Calculated properties

r2SCAN meta-GGA gives Cu4Ti11S24 (space group No. 148) a mass per unit volume of 3.60 g/cm³, an energy relative to competing phases of 35 meV per atom, an atomization energy per atom of 4.83 eV atom⁻¹ and a DOS(EF) of 0.15 per eV per atom. r2SCAN+rVV10 predicts that Sn2Te3 (space group No. 166) has a mass per unit volume of 6.50 g/cm³, an energy relative to competing phases of 0 meV per atom, an atomization energy per atom of 3.12 eV atom⁻¹ and a DOS(EF) of 0.45 per eV per atom.